Task: estimate the HSE06 result for Cl on O's site next to a vacancy of Al in α-Al2O3 (space group R-3c) (charge +1, spin 1/2, about C1 symmetry, nucleus: Al with 6 O at 1.81 to 2.01 Å, 1.92 Å from the atom with the most spin) (remark: the ground state is unsure).
Answer: ²⁷Al quadrupolar coupling constant -4.90 MHz, EFG asymmetry parameter η 0.82, spin-up minus spin-down electron count in the atom's Voronoi cell -0.005 electrons, s-orbital spin population in the atom's PAW sphere -0.002 electrons, PAW-sphere p spin population of the atom -0.003 electrons and d-orbital spin population in the atom's PAW sphere -0.001 electrons

Task: estimate the HSE06 result for germanium on the nitrogen site in aluminum nitride (AlN) (charge +1, spin 1, about Cs symmetry, nucleus: Al with 4 N at 1.86 to 1.93 Å, 4.71 Å from the atom with the most spin, mean of 2 alike) (remark: the sign means little, as η is near 1).
Answer: ²⁷Al quadrupolar coupling constant -5.83 MHz and EFG asymmetry parameter η 0.98